DFT results

Crystal; System; Theory; Remark; E_slab+ads − E_slab − E_ads,free [eV]
ClF3 adsorbed on bare β-Ga2O3(010); coverage 0.73 per nm², intact; rev-vdW-DF2//r2SCAN+rVV10; "not checked against measurements; the surface is metastable, as it has a lower form; at best metastable, as a reacted form is lower in r2SCAN+rVV10"; -1.10